Simulation summary

C2HgN2 (I-42d, no. 122), at 2 GPa by HSE06+D3 => calculated VBM–CBM gap 6.04 eV
IrNi7 (P4/mmm, no. 123) by SevenNet-0 (machine-learned potential) => lowest q = 0 optical phonon frequency ν_opt (minus sign if imaginary) -77.74 1/cm